Relaxed structures from a DFT study of O3 adsorbed on α-cristobalite SiO2(101) with 4.9 OCH3 per nm²

They can include metastable forms and reference structures, such as a clean host or a free molecule. Learned potentials proposed many of the starting structures, and made any amorphous part.

A slab (C8H32O67Si32), relaxed in r2SCAN+rVV10 with the first 40 atoms held:
139
Lattice="12.8567 0 0 -2.0524 12.6918 0 0 0 27" pbc="T T F"
H 7.08 2.814 5
H 3.353 5.987 5
H -0.375 9.16 5
H 8.755 12.333 5
H 1.73 0.184 5.474
H 10.859 3.357 5.474
H 7.132 6.53 5.474
H 3.405 9.703 5.474
O 5.86 1.102 6.332
O 2.133 4.275 6.332
O 11.262 7.448 6.332
O 7.535 10.621 6.332
Si 6.589 2.542 6.355
Si 2.862 5.715 6.355
Si -0.866 8.888 6.355
Si 8.264 12.061 6.355
Si 2.254 0.294 6.843
O 9.267 0.518 6.773
Si 11.383 3.467 6.843
O 5.539 3.691 6.773
Si 7.656 6.64 6.843
O 1.812 6.864 6.773
Si 3.929 9.813 6.843
O 10.941 10.037 6.773
O 0 2.816 6.898
O 9.129 5.989 6.898
O 5.402 9.162 6.898
O 1.675 12.335 6.898
Si 5.232 0.017 7.345
O 2.383 1.84 7.29
Si 1.505 3.19 7.345
O 11.512 5.013 7.29
Si 10.634 6.363 7.345
O 7.785 8.186 7.29
Si 6.907 9.536 7.345
O 4.058 11.358 7.29
O 7.806 2.577 7.414
O 4.078 5.75 7.414
O 0.351 8.923 7.414
O 9.48 12.096 7.414
Si 9.103 1.72 7.843
Si 5.377 4.89 7.848
Si 1.649 8.064 7.842
Si 10.779 11.237 7.846
O 10.409 2.671 7.867
O 6.678 5.849 7.865
O 2.952 9.02 7.865
O -0.775 12.194 7.865
O 5.256 0.655 8.831
O 1.531 3.829 8.828
O 10.659 6.997 8.832
O 6.939 10.174 8.829
O 8.891 1.134 9.331
O 5.198 4.284 9.334
O 1.45 7.456 9.322
O 10.593 10.641 9.334
Si 4.696 0.389 10.32
O 0.258 2.126 10.337
Si 0.99 3.567 10.323
O 9.365 5.273 10.299
Si 10.102 6.712 10.32
O 5.617 8.459 10.286
Si 6.373 9.884 10.309
O 1.874 11.66 10.305
O -0.052 4.724 10.741
O 9.063 7.87 10.749
O 5.326 11.036 10.731
Si 9.52 1.273 10.812
O 3.681 1.559 10.759
Si 5.808 4.446 10.825
Si 2.07 7.623 10.804
Si -1.663 10.796 10.828
O 10.991 0.611 10.857
O 7.281 3.801 10.931
O 3.536 6.954 10.892
O -0.191 10.143 10.932
O 5.94 6.006 11.225
O 2.218 9.183 11.196
Si 12.492 1.012 11.318
O 9.662 2.816 11.268
Si 5.049 7.347 11.307
Si 1.333 10.53 11.322
O -1.539 12.349 11.257
O 5.922 0.41 11.375
O 2.218 3.637 11.366
Si 8.797 4.181 11.351
O 11.32 6.767 11.382
O 7.584 9.928 11.375
O 8.55 0.467 11.824
Si 3.492 2.763 11.829
Si -0.232 5.925 11.814
O 1.082 6.873 11.835
Si 8.883 9.078 11.815
O 10.202 10.018 11.837
Si 5.163 12.241 11.794
O 4.82 3.69 11.855
O 12.51 1.637 12.812
O 8.919 4.845 12.82
O 5.141 7.961 12.805
O 1.474 11.124 12.82
O 3.141 2.241 13.313
O -0.502 5.397 13.316
O 8.59 8.558 13.317
O 4.894 11.722 13.308
H 4.559 0.735 13.627
O 7.204 2.286 13.6
H 10.025 7.082 13.648
H 6.027 10.009 13.64
H 0.624 3.691 13.714
H 9.965 3.341 13.811
H 2.677 9.729 13.786
H 11.063 0.589 13.882
H 6.367 6.656 13.86
C 12.114 0.888 13.954
C 9.419 4.263 14.014
C 5.408 7.171 13.96
C 1.794 10.347 13.968
C 0.476 4.703 14.092
H 1.432 5.235 14.08
H 4.616 6.434 14.123
C 9.59 7.956 14.135
C 5.876 11.006 14.056
H 6.832 11.54 14.056
H 10.683 12.687 14.069
C 3.992 1.493 14.172
H 0.954 9.705 14.25
H 10.384 8.673 14.36
O 7.398 1.474 14.545
H 10.095 4.977 14.486
H 4.685 2.163 14.686
H 8.588 4.047 14.691
H 12.238 1.524 14.83
H 5.451 7.843 14.817
H 2.008 11.037 14.785
H 3.36 0.995 14.908
O 8.594 1.233 14.877
H 0.109 4.658 15.118
H 9.113 7.646 15.065
H 5.515 10.927 15.082

A slab (C8H32O67Si32), relaxed in r2SCAN+rVV10 with the first 40 atoms held:
139
Lattice="12.8567 0 0 -2.0524 12.6918 0 0 0 27" pbc="T T F"
H 7.08 2.814 5
H 3.353 5.987 5
H -0.375 9.16 5
H 8.755 12.333 5
H 1.73 0.184 5.474
H 10.859 3.357 5.474
H 7.132 6.53 5.474
H 3.405 9.703 5.474
O 5.86 1.102 6.332
O 2.133 4.275 6.332
O 11.262 7.448 6.332
O 7.535 10.621 6.332
Si 6.589 2.542 6.355
Si 2.862 5.715 6.355
Si -0.866 8.888 6.355
Si 8.264 12.061 6.355
Si 2.254 0.294 6.843
O 9.267 0.518 6.773
Si 11.383 3.467 6.843
O 5.539 3.691 6.773
Si 7.656 6.64 6.843
O 1.812 6.864 6.773
Si 3.929 9.813 6.843
O 10.941 10.037 6.773
O 0 2.816 6.898
O 9.129 5.989 6.898
O 5.402 9.162 6.898
O 1.675 12.335 6.898
Si 5.232 0.017 7.345
O 2.383 1.84 7.29
Si 1.505 3.19 7.345
O 11.512 5.013 7.29
Si 10.634 6.363 7.345
O 7.785 8.186 7.29
Si 6.907 9.536 7.345
O 4.058 11.358 7.29
O 7.806 2.577 7.414
O 4.078 5.75 7.414
O 0.351 8.923 7.414
O 9.48 12.096 7.414
Si 9.104 1.719 7.844
Si 5.376 4.89 7.844
Si 1.649 8.064 7.844
Si 10.779 11.237 7.845
O 10.408 2.674 7.865
O 6.678 5.848 7.865
O 2.953 9.02 7.865
O -0.775 12.194 7.865
O 5.264 0.651 8.832
O 1.534 3.829 8.829
O 10.661 7.004 8.829
O 6.932 10.166 8.833
O 8.906 1.125 9.33
O 5.184 4.277 9.323
O 1.45 7.464 9.327
O 10.59 10.637 9.33
Si 4.694 0.398 10.32
O 0.205 2.147 10.31
Si 0.968 3.571 10.318
O 9.326 5.313 10.293
Si 10.09 6.738 10.314
O 5.591 8.496 10.332
Si 6.365 9.913 10.32
O 1.877 11.666 10.312
O 3.67 1.573 10.729
O -0.059 4.743 10.729
O 9.064 7.91 10.732
O 5.338 11.089 10.724
Si 9.521 1.289 10.816
Si 5.794 4.45 10.809
Si 2.06 7.631 10.814
Si -1.662 10.807 10.82
O 10.986 0.619 10.901
O 7.262 3.788 10.914
O 3.525 6.959 10.906
O -0.194 10.145 10.927
O 9.665 2.847 11.224
O 5.94 6.013 11.189
O 2.21 9.19 11.213
O -1.523 12.366 11.222
Si 12.499 1.021 11.318
Si 8.777 4.193 11.318
Si 5.04 7.347 11.32
Si 1.326 10.539 11.326
O 5.906 0.437 11.392
O 2.18 3.61 11.384
O 11.302 6.775 11.382
O 7.579 9.953 11.385
O 8.532 0.523 11.836
Si 3.482 2.762 11.816
O 4.798 3.709 11.841
Si -0.249 5.933 11.814
O 1.064 6.883 11.841
Si 8.882 9.104 11.813
O 10.198 10.05 11.84
Si 5.16 12.283 11.804
O 12.587 1.632 12.815
O 8.883 4.826 12.805
O 5.137 7.899 12.842
O 1.449 11.145 12.822
O 3.205 2.218 13.311
O -0.529 5.392 13.309
O 8.602 8.567 13.312
O 4.893 11.707 13.299
H 0.651 3.726 13.722
H 9.858 6.952 13.699
H 5.803 9.898 13.723
H 4.522 0.663 13.751
H 10.145 3.521 13.818
H 6.426 6.61 13.839
H 6.872 11.314 13.849
H 2.567 9.74 13.87
H 11.87 0.077 14.009
H 0.785 0.306 14.01
C 12.677 0.817 13.979
C 9.23 4.094 13.975
C 5.438 7.06 13.954
C 1.671 10.356 13.985
C 5.857 10.945 14.021
C 4.221 1.641 14.13
C 0.457 4.73 14.102
H 1.393 5.297 14.114
H 4.689 6.27 14.065
C 9.601 7.93 14.107
H 5.097 2.293 14.176
H 10.505 8.544 14.162
H 0.812 9.71 14.191
H 8.42 3.413 14.256
O 7.339 1.192 14.783
H 12.584 1.468 14.848
H 9.392 4.813 14.779
H 5.431 7.684 14.849
H 1.813 11.038 14.824
O 9.49 1.096 15.023
H 3.81 1.529 15.134
H 0.07 4.665 15.119
H 9.193 7.809 15.111
H 5.62 11.031 15.084
O 8.333 0.867 15.489

A slab (C8H32O67Si32), relaxed in r2SCAN+rVV10 with the first 40 atoms held:
139
Lattice="12.8567 0 0 -2.0524 12.6918 0 0 0 27" pbc="T T F"
H 7.08 2.814 5
H 3.353 5.987 5
H -0.375 9.16 5
H 8.755 12.333 5
H 1.73 0.184 5.474
H 10.859 3.357 5.474
H 7.132 6.53 5.474
H 3.405 9.703 5.474
O 5.86 1.102 6.332
O 2.133 4.275 6.332
O 11.262 7.448 6.332
O 7.535 10.621 6.332
Si 6.589 2.542 6.355
Si 2.862 5.715 6.355
Si -0.866 8.888 6.355
Si 8.264 12.061 6.355
Si 2.254 0.294 6.843
O 9.267 0.518 6.773
Si 11.383 3.467 6.843
O 5.539 3.691 6.773
Si 7.656 6.64 6.843
O 1.812 6.864 6.773
Si 3.929 9.813 6.843
O 10.941 10.037 6.773
O 0 2.816 6.898
O 9.129 5.989 6.898
O 5.402 9.162 6.898
O 1.675 12.335 6.898
Si 5.232 0.017 7.345
O 2.383 1.84 7.29
Si 1.505 3.19 7.345
O 11.512 5.013 7.29
Si 10.634 6.363 7.345
O 7.785 8.186 7.29
Si 6.907 9.536 7.345
O 4.058 11.358 7.29
O 7.806 2.577 7.414
O 4.078 5.75 7.414
O 0.351 8.923 7.414
O 9.48 12.096 7.414
Si 9.104 1.717 7.843
Si 5.378 4.893 7.848
Si 1.648 8.064 7.841
Si 10.778 11.237 7.843
O 10.407 2.674 7.866
O 6.68 5.849 7.864
O 2.952 9.019 7.866
O -0.775 12.192 7.865
O 5.255 0.644 8.835
O 1.534 3.824 8.832
O 10.661 6.995 8.833
O 6.943 10.184 8.825
O 8.908 1.106 9.323
O 5.199 4.312 9.343
O 1.44 7.449 9.318
O 10.577 10.634 9.325
Si 4.695 0.389 10.326
O 0.198 2.143 10.309
Si 0.964 3.565 10.319
O 9.334 5.318 10.327
Si 10.101 6.741 10.324
O 5.632 8.475 10.274
Si 6.378 9.91 10.31
O 1.867 11.664 10.335
O 3.673 1.565 10.739
O -0.061 4.738 10.732
O 9.078 7.915 10.738
O 5.339 11.07 10.729
Si 9.521 1.272 10.808
Si 5.794 4.476 10.84
Si 2.063 7.618 10.797
Si -1.664 10.799 10.81
O 10.99 0.609 10.905
O 3.532 6.952 10.876
O -0.2 10.125 10.893
O 7.262 3.817 10.95
O 9.663 2.832 11.198
O 2.213 9.178 11.186
O -1.509 12.359 11.205
Si 12.505 1.008 11.315
Si 8.79 4.185 11.338
O 5.92 6.031 11.27
Si 5.035 7.383 11.297
Si 1.313 10.512 11.317
O 5.911 0.421 11.388
O 2.175 3.604 11.388
O 11.32 6.783 11.386
O 7.584 9.951 11.383
O 8.53 0.517 11.835
Si 3.478 2.759 11.818
O 4.788 3.71 11.844
Si -0.24 5.93 11.817
O 1.083 6.87 11.839
Si 8.886 9.106 11.821
O 10.201 10.056 11.843
Si 5.162 12.263 11.814
O -0.249 1.605 12.818
O 8.946 4.756 12.846
O 5.078 8.083 12.758
O 1.397 11.055 12.842
O 3.208 2.22 13.318
O -0.51 5.391 13.315
O 8.607 8.572 13.318
O 4.891 11.723 13.312
H 4.074 0.383 13.741
H 0.664 3.722 13.726
H 9.772 6.896 13.723
H 6.124 10.102 13.75
H 10.295 3.499 13.8
H 2.776 9.872 13.845
H 0.934 0.257 13.868
H 5.181 1.764 13.852
H 3.92 6.762 13.881
C 1.749 10.228 13.948
C -0.007 0.803 13.97
C 4.156 1.429 14.037
C 9.316 3.956 13.962
C 4.809 7.396 13.969
H 1.073 9.372 14.033
H 12.034 0.092 14.133
H 8.574 3.171 14.144
C 0.478 4.729 14.104
H 1.417 5.289 14.107
C 9.589 7.901 14.107
H 10.529 8.459 14.119
C 5.897 11.105 14.115
H 6.814 11.701 14.118
H 5.67 6.784 14.257
O 6.394 4.503 14.409
H 4.633 8.137 14.749
H 0.06 1.471 14.829
O 5.226 4.21 14.778
H 9.363 4.608 14.834
H 1.669 10.833 14.851
H 3.933 1.532 15.1
H 0.098 4.671 15.124
H 9.201 7.834 15.124
H 5.512 11.044 15.134
O 4.74 4.852 15.75

A slab (C8H32O67Si32), relaxed in r2SCAN+rVV10 with the first 40 atoms held:
139
Lattice="12.8567 0 0 -2.0524 12.6918 0 0 0 27" pbc="T T F"
H 7.08 2.814 5
H 3.353 5.987 5
H -0.375 9.16 5
H 8.755 12.333 5
H 1.73 0.184 5.474
H 10.859 3.357 5.474
H 7.132 6.53 5.474
H 3.405 9.703 5.474
O 5.86 1.102 6.332
O 2.133 4.275 6.332
O 11.262 7.448 6.332
O 7.535 10.621 6.332
Si 6.589 2.542 6.355
Si 2.862 5.715 6.355
Si -0.866 8.888 6.355
Si 8.264 12.061 6.355
Si 2.254 0.294 6.843
O 9.267 0.518 6.773
Si 11.383 3.467 6.843
O 5.539 3.691 6.773
Si 7.656 6.64 6.843
O 1.812 6.864 6.773
Si 3.929 9.813 6.843
O 10.941 10.037 6.773
O 0 2.816 6.898
O 9.129 5.989 6.898
O 5.402 9.162 6.898
O 1.675 12.335 6.898
Si 5.232 0.017 7.345
O 2.383 1.84 7.29
Si 1.505 3.19 7.345
O 11.512 5.013 7.29
Si 10.634 6.363 7.345
O 7.785 8.186 7.29
Si 6.907 9.536 7.345
O 4.058 11.358 7.29
O 7.806 2.577 7.414
O 4.078 5.75 7.414
O 0.351 8.923 7.414
O 9.48 12.096 7.414
Si 9.105 1.718 7.845
Si 5.377 4.891 7.843
Si 1.649 8.065 7.845
Si 10.778 11.237 7.844
O 10.406 2.676 7.865
O 6.679 5.848 7.865
O 2.952 9.02 7.865
O -0.776 12.193 7.865
O 5.259 0.656 8.83
O 1.532 3.828 8.831
O 10.656 6.999 8.831
O 6.931 10.172 8.831
O 8.919 1.113 9.328
O 5.185 4.283 9.324
O 1.455 7.467 9.33
O 10.583 10.631 9.326
Si 4.682 0.411 10.315
O 0.178 2.17 10.318
Si 0.958 3.585 10.318
O 9.308 5.35 10.338
Si 10.088 6.765 10.323
O 5.587 8.517 10.337
Si 6.362 9.934 10.321
O 1.859 11.682 10.312
O 3.661 1.592 10.717
O -0.059 4.769 10.722
O 9.075 7.952 10.725
O 5.341 11.118 10.717
Si 9.521 1.298 10.818
Si 5.793 4.465 10.811
Si 2.062 7.644 10.817
Si -1.665 10.814 10.812
O 10.985 0.629 10.939
O 7.257 3.797 10.924
O 3.527 6.975 10.919
O -0.201 10.141 10.919
O 9.672 2.862 11.192
O 5.941 6.029 11.188
O 2.209 9.206 11.209
O -1.508 12.378 11.183
Si 12.506 1.024 11.323
Si 8.773 4.198 11.331
Si 5.045 7.366 11.327
Si 1.314 10.547 11.32
O 5.89 0.452 11.388
O 2.168 3.618 11.389
O 11.304 6.803 11.386
O 7.575 9.981 11.386
O 8.509 0.565 11.84
Si 3.478 2.776 11.809
O 4.79 3.727 11.839
Si -0.25 5.953 11.814
O 1.065 6.9 11.847
Si 8.879 9.135 11.818
Si 5.148 12.303 11.805
O 10.193 10.084 11.85
O -0.211 1.595 12.835
O 8.882 4.76 12.847
O 5.152 7.923 12.845
O 1.422 11.15 12.82
O 3.212 2.223 13.304
O -0.532 5.401 13.305
O 8.592 8.582 13.307
O 4.88 11.746 13.3
H 4.412 0.576 13.727
H 0.641 3.736 13.728
H 5.876 9.981 13.749
H 1.248 0.49 13.814
H 6.433 6.612 13.825
H 9.768 6.927 13.761
H 6.871 11.445 13.847
C 0.205 0.793 13.934
H 10.165 3.473 13.857
H 2.549 9.774 13.893
C 9.177 3.926 13.966
C 5.467 7.102 13.966
C 1.623 10.348 13.978
C 5.871 11.035 14.034
H 10.387 12.587 14.024
C 4.213 1.584 14.095
H 5.144 2.158 14.087
H 8.429 3.135 14.079
C 0.451 4.743 14.102
H 1.39 5.306 14.109
H 4.693 6.345 14.126
C 9.577 7.941 14.116
H 10.513 8.506 14.114
H 0.784 9.662 14.132
H 0.107 1.394 14.839
H 5.52 7.748 14.842
H 1.697 11.018 14.835
O 10.072 0.67 14.895
H 9.169 4.555 14.856
H 3.838 1.53 15.118
H 0.064 4.686 15.12
H 9.19 7.903 15.135
H 5.637 11.132 15.095
O 8.798 11.391 15.282
O 8.326 12.472 15.735

A slab (C8H32O67Si32), relaxed in r2SCAN+rVV10 with the first 40 atoms held:
139
Lattice="12.8567 0 0 -2.0524 12.6918 0 0 0 27" pbc="T T F"
H 7.08 2.814 5
H 3.353 5.987 5
H -0.375 9.16 5
H 8.755 12.333 5
H 1.73 0.184 5.474
H 10.859 3.357 5.474
H 7.132 6.53 5.474
H 3.405 9.703 5.474
O 5.86 1.102 6.332
O 2.133 4.275 6.332
O 11.262 7.448 6.332
O 7.535 10.621 6.332
Si 6.589 2.542 6.355
Si 2.862 5.715 6.355
Si -0.866 8.888 6.355
Si 8.264 12.061 6.355
Si 2.254 0.294 6.843
O 9.267 0.518 6.773
Si 11.383 3.467 6.843
O 5.539 3.691 6.773
Si 7.656 6.64 6.843
O 1.812 6.864 6.773
Si 3.929 9.813 6.843
O 10.941 10.037 6.773
O 0 2.816 6.898
O 9.129 5.989 6.898
O 5.402 9.162 6.898
O 1.675 12.335 6.898
Si 5.232 0.017 7.345
O 2.383 1.84 7.29
Si 1.505 3.19 7.345
O 11.512 5.013 7.29
Si 10.634 6.363 7.345
O 7.785 8.186 7.29
Si 6.907 9.536 7.345
O 4.058 11.358 7.29
O 7.806 2.577 7.414
O 4.078 5.75 7.414
O 0.351 8.923 7.414
O 9.48 12.096 7.414
Si 9.104 1.717 7.842
Si 5.378 4.893 7.848
Si 1.647 8.064 7.841
Si 10.779 11.238 7.844
O 10.406 2.674 7.866
O 6.681 5.849 7.864
O 2.953 9.017 7.866
O -0.775 12.194 7.865
O 5.261 0.652 8.83
O 1.532 3.826 8.832
O 10.669 6.989 8.834
O 6.944 10.167 8.835
O 8.903 1.099 9.318
O 5.199 4.318 9.345
O 1.42 7.46 9.317
O 10.589 10.637 9.33
Si 4.69 0.397 10.318
O 0.182 2.152 10.305
Si 0.962 3.568 10.319
O 9.325 5.326 10.342
Si 10.104 6.741 10.321
O 5.609 8.478 10.299
Si 6.368 9.904 10.32
O 1.861 11.671 10.31
O 3.673 1.579 10.723
O -0.059 4.748 10.731
O 9.082 7.926 10.709
O 5.347 11.08 10.733
Si 9.516 1.269 10.802
Si 5.78 4.481 10.845
O 3.515 6.95 10.841
Si 2.052 7.63 10.792
Si -1.659 10.813 10.817
O 10.983 0.606 10.902
O -0.197 10.14 10.927
O 7.254 3.832 10.966
O 9.663 2.834 11.176
O 2.212 9.188 11.183
O -1.515 12.372 11.212
Si 12.494 1.019 11.315
Si 8.787 4.178 11.34
O 5.907 6.037 11.283
Si 5.001 7.381 11.313
Si 1.326 10.533 11.32
O 5.905 0.423 11.382
O 2.168 3.595 11.391
O 11.311 6.785 11.394
O 7.569 9.924 11.407
O 8.524 0.529 11.836
Si 3.476 2.754 11.824
O 4.783 3.713 11.85
Si -0.238 5.937 11.818
O 1.074 6.887 11.839
Si 8.895 9.102 11.806
O 10.192 10.068 11.842
Si 5.155 12.272 11.817
O 12.583 1.622 12.816
O 5.012 8.059 12.786
O 1.448 11.113 12.825
O 8.943 4.712 12.868
O 3.201 2.193 13.31
O -0.512 5.399 13.315
O 8.665 8.508 13.3
O 4.883 11.733 13.313
H 4.934 7.465 13.545
H 10.404 3.424 13.616
H 0.679 3.74 13.723
H 4.404 0.564 13.778
H 7.325 6.738 13.82
H 9.981 6.967 13.785
H 2.735 9.823 13.825
H 6.075 10.106 13.813
H 0.984 0.353 13.876
C 9.48 3.912 13.928
C 0.008 0.834 13.97
H 10.626 8.607 14.01
C 1.77 10.316 13.962
H 12.094 0.073 14.124
C 4.215 1.584 14.116
H 5.142 2.161 14.082
C 0.48 4.741 14.107
H 1.412 5.312 14.12
C 9.733 7.984 14.095
H 0.998 9.563 14.144
C 5.881 11.13 14.135
H 6.812 11.703 14.103
H 8.751 3.162 14.247
C 6.783 5.991 14.421
O 5.606 6.071 14.647
H 0.023 1.504 14.83
H 9.705 4.578 14.762
H 1.829 10.981 14.824
H 7.343 5.119 14.851
H 3.851 1.572 15.143
H 0.094 4.671 15.124
H 9.401 7.983 15.135
H 5.504 11.125 15.158
O 6.551 3.86 15.779
O 5.386 4.282 15.819

A slab (C8H32O67Si32, net moment 2 μB), relaxed in r2SCAN+rVV10 with the first 40 atoms held:
139
Lattice="12.8567 0 0 -2.0524 12.6918 0 0 0 27" pbc="T T F"
H 7.08 2.814 5
H 3.353 5.987 5
H -0.375 9.16 5
H 8.755 12.333 5
H 1.73 0.184 5.474
H 10.859 3.357 5.474
H 7.132 6.53 5.474
H 3.405 9.703 5.474
O 5.86 1.102 6.332
O 2.133 4.275 6.332
O 11.262 7.448 6.332
O 7.535 10.621 6.332
Si 6.589 2.542 6.355
Si 2.862 5.715 6.355
Si -0.866 8.888 6.355
Si 8.264 12.061 6.355
Si 2.254 0.294 6.843
O 9.267 0.518 6.773
Si 11.383 3.467 6.843
O 5.539 3.691 6.773
Si 7.656 6.64 6.843
O 1.812 6.864 6.773
Si 3.929 9.813 6.843
O 10.941 10.037 6.773
O 0 2.816 6.898
O 9.129 5.989 6.898
O 5.402 9.162 6.898
O 1.675 12.335 6.898
Si 5.232 0.017 7.345
O 2.383 1.84 7.29
Si 1.505 3.19 7.345
O 11.512 5.013 7.29
Si 10.634 6.363 7.345
O 7.785 8.186 7.29
Si 6.907 9.536 7.345
O 4.058 11.358 7.29
O 7.806 2.577 7.414
O 4.078 5.75 7.414
O 0.351 8.923 7.414
O 9.48 12.096 7.414
Si 9.104 1.717 7.842
Si 5.378 4.893 7.848
Si 1.647 8.064 7.841
Si 10.78 11.238 7.843
O 10.406 2.675 7.866
O 6.681 5.848 7.864
O 2.952 9.018 7.865
O -0.775 12.194 7.865
O 5.262 0.656 8.828
O 1.536 3.829 8.829
O 10.662 6.986 8.836
O 6.939 10.167 8.835
O 8.908 1.099 9.318
O 5.198 4.311 9.344
O 1.424 7.458 9.316
O 10.592 10.639 9.33
Si 4.697 0.402 10.317
O 0.184 2.162 10.303
Si 0.964 3.577 10.316
Si 10.103 6.75 10.329
O 5.618 8.482 10.32
Si 6.373 9.908 10.325
O 1.874 11.674 10.315
O 9.321 5.337 10.363
O 3.674 1.578 10.725
O -0.056 4.758 10.725
O 9.09 7.94 10.723
O 5.35 11.085 10.737
Si 9.523 1.273 10.801
Si 5.784 4.481 10.843
O 3.528 6.952 10.833
Si 2.066 7.628 10.788
Si -1.648 10.821 10.813
O 10.991 0.611 10.905
O -0.187 10.148 10.92
O 7.255 3.824 10.963
O 9.67 2.84 11.17
O 2.224 9.189 11.173
O -1.501 12.383 11.202
Si 12.503 1.025 11.313
Si 8.785 4.177 11.346
O 5.917 6.034 11.275
Si 5.01 7.379 11.333
Si 1.337 10.53 11.318
O 5.915 0.439 11.378
O 2.172 3.604 11.388
O 11.317 6.792 11.395
O 7.583 9.951 11.399
O 8.531 0.536 11.838
Si 3.476 2.76 11.817
Si -0.231 5.946 11.814
O 1.084 6.892 11.837
Si 8.902 9.125 11.811
O 10.206 10.084 11.844
Si 5.161 12.28 11.816
O 4.788 3.71 11.853
O -0.258 1.627 12.814
O 5.005 8.02 12.812
O 1.459 11.098 12.829
O 8.926 4.686 12.884
O 3.192 2.196 13.304
O -0.497 5.401 13.311
O 8.664 8.557 13.31
O 4.88 11.753 13.315
H 4.4 0.533 13.642
H 10.422 3.419 13.601
H 5.065 7.408 13.575
H 0.979 0.316 13.849
H 0.739 3.784 13.756
H 7.3 6.596 13.761
H 9.903 6.948 13.767
H 2.746 9.761 13.77
H 5.999 10.062 13.779
C 9.498 3.899 13.929
C 0.028 0.84 13.967
H 10.63 8.551 14.012
C 1.814 10.3 13.955
C 4.172 1.506 14.079
C 0.524 4.796 14.106
H 1.443 5.388 14.076
C 9.706 7.972 14.091
C 5.861 11.091 14.114
H 6.819 11.618 14.072
H 12.088 0.113 14.152
H 5.093 2.093 14.153
H 1.02 9.586 14.192
H 8.79 3.135 14.265
C 6.743 6.024 14.519
O 5.57 6.22 14.738
H 0.098 1.517 14.819
H 9.732 4.568 14.758
H 1.954 10.972 14.802
H 3.761 1.366 15.079
H 0.163 4.756 15.134
H 7.299 5.255 15.083
H 9.378 7.971 15.132
H 5.5 11.091 15.143
O 3.269 4.246 15.748
O 4.263 3.898 16.334
